## amorphous oxide with a metal composition of In:Ga:Zn = 4:1:1, In atom (bonded to 5 O; 3.03 Å from the defect) at interstitial H (charge -1; as a hydroxyl; nearest metals Zn at 2.3 Å, In at 2.6 Å, In at 2.6 Å, Zn at 2.9 Å and In at 3.0 Å)
HSE06 on r2SCAN geometries results
remark: such values missed their lab check, which had only other elements; a learned potential made the glass; it may ionize in a larger cell; metals trap two of the electrons, and in HSE06 such forms are almost never as stable as charge +1
¹¹⁵In NMR quadrupolar coupling parameter C_Q: 430 MHz

## amorphous In-Zn oxide (In:Zn = 1:1), In atom (bonded to 5 O at 2.09 to 2.38 Å), defect-free, quenched sample 7
HSE06 on r2SCAN geometries results
remark: such values missed their lab check, which had only other elements; a learned potential made the glass
¹¹⁵In NMR quadrupolar coupling parameter C_Q: -206 MHz